DFT (PBEsol) gives Cu₃TeS₃Cl (R3m, #160) (+3% (0001) biaxial strain, out-of-plane dimension fixed) an energy difference ΔE with respect to the unstrained lattice of 13.59 meV/atom and a mean biaxial stress (tension positive) of 3.707 GPa.